{"formula": "Tl2PdHgI6", "sg": "C2/m", "xc": "r2SCAN meta-GGA", "electron effective mass [m_e]": 1.13}
{"formula": "Hf3Co6Al2In", "sg": "Immm", "xc": "HSE06 hybrid DFT", "net magnetization [μB per atom]": 0.72}
{"formula": "YAlN2", "sg": "P3m1", "xc": "vdW-DF2", "volume [A^3/atom]": 15.3}
{"formula": "Al4TiSnO10", "sg": "Amm2", "xc": "r2SCAN meta-GGA", "remark": "doubtful", "hole conductivity effective mass (directional harmonic mean) [m_e]": 1.405}